First-principles data

rev-vdW-DF2 gives gaseous Zr(C9H13)(C5H5)Cl2 (C9H13 has SMILES CCCCc1ccc[cH-]1) (from the crystal with space group Pna21, 4 formula units per primitive cell) a dipole moment of 4.43 D, a d_avg(Zr–Cl) of 2.427 Å and a d_avg(Zr–C) of 2.534 Å.
ωB97M-V without VV10//ωB97X-D3(BJ) gives gaseous MoF3 (name: molybdenum trifluoride) a dipole moment of 0.01 D.
scalar-relativistic r2SCAN predicts that an isolated neutral Cl–La atom pair (lowest electronic state found, positive if the La end is positive) has an electric dipole moment μ(r = 2 Å) of 1.55 D and an electric dipole moment μ(r = 2.2 Å) of 2.44 D.
rev-vdW-DF2 predicts that gaseous Rh(C12H21Si)(C2H4)2 (C12H21Si has SMILES Cc1c(C)c([Si](C)(C)C)[c-](C)c1C) (from the crystal with space group P-1, 2 formula units per primitive cell) has a dipole moment of 2.06 D and a d_avg(Rh–C) of 2.193 Å.
ωB97M-V without VV10//ωB97X-D3(BJ) predicts that gaseous SiCpMe3 (name: (cyclopentadienyl)trimethylsilane) has a dipole moment of 0.96 D.
ωB97M-V without VV10//ωB97X-D3(BJ) gives gaseous IrI(CO)3 (name: tricarbonyliodoiridium) a dipole moment of 2.40 D.
ωB97X-D3(BJ) gives gaseous Nb(SiH2I)I4 a dipole moment of 1.41 D.
PBE0-D3(BJ) gives gaseous PdCp(allyl) a dipole moment of 1.22 D, a HOMO energy level of -5.47 eV, a computed energy difference between the LUMO and the HOMO of 4.35 eV, a vibrational zero-point energy of 405.0 kJ/mol, a S°_298 of 392 J/(mol K) and a harmonic ν̃ of the most intense IR band of 784 cm-1.